Na$_2$CS$_3$ (sodium thiocarbonate) (C2/c) / r2SCAN+rVV10 / E$_f$: -0.6 eV/atom
HfGe(PO$_4$)$_2$ (C2) / HSE06 / E$_f$: -2.5 eV/atom